DFT results

SiI4 adsorbed on TiN(111) with a full monolayer of NH at the next N lattice sites, coverage 1.08 per nm², intact by rev-vdW-DF2 (remark: not checked against measurements; an idealized termination) -> adsorbate binding energy E_b (more negative = stronger binding) -0.79 eV
trisilylamine adsorbed on hydroxylated rutile SnO2(110), with 4.7 terminal OH and 4.7 bridging OH per nm², coverage 0.78 per nm², intact by ωB97M-V//r2SCAN+rVV10 (remark: not checked against measurements; depends on the slab's thickness; at best metastable, as a reacted form is lower in r2SCAN+rVV10) -> adsorbate binding energy E_b (more negative = stronger binding) -0.60 eV
clean alpha-phase Al2O3(0001) substrate after H2Se adsorption, coverage 0.73 per nm², intact by ωB97M-V//r2SCAN+rVV10 (remark: not checked against measurements; at best metastable, as a reacted form is lower in r2SCAN+rVV10) -> adsorbate binding energy E_b (more negative = stronger binding) -0.87 eV
surface-bound SiCl3CH3 on IrSi (011) in the b < a < c axis setting, Si-terminated by RPBE//rev-vdW-DF2 (remark: the same calculation in rev-vdW-DF2 missed its lab check) -> adsorption energy ΔE_ads (exothermic negative) 0.27 eV, energy of formation from CH4(g), SiH4(g), HCl(g) and H2(g) -1.69 eV
EtOH adsorbed on amorphous InGaZnO4 with 6.9 OH per nm², coverage 0.86 per nm², intact by ωB97M-V//r2SCAN+rVV10 (remark: not checked against measurements; one small patch, and a learned potential made the glass; the surface is metastable, as it has a lower form) -> adsorbate binding energy E_b (more negative = stronger binding) -1.11 eV
atomic O adsorbed on bare Ag(111), coverage 0.87 per nm² by rev-vdW-DF2 (remark: the same calculation in r2SCAN+rVV10 missed its lab check) -> adsorbate binding energy E_b (more negative = stronger binding) -3.65 eV, adsorption energy relative to ½ O2 -0.56 eV
CH4 on the bare copper (100) surface, coverage 0.99 per nm², intact by r2SCAN+rVV10 (remark: this method missed its lab check) -> adsorbate binding energy E_b (more negative = stronger binding) -0.17 eV
SiCl3OC(CH3)(CHC(CH3)(O)) adsorbed on Si-terminated CoSi2(111) by r2SCAN+rVV10//rev-vdW-DF2 (remark: the same calculation in rev-vdW-DF2 missed its lab check; a lower, chelated state may have been missed) -> adsorption energy ΔE_ads (exothermic negative) -1.58 eV, formation energy relative to CH4(g), H2O(g), SiH4(g), HCl(g) and H2(g) 1.46 eV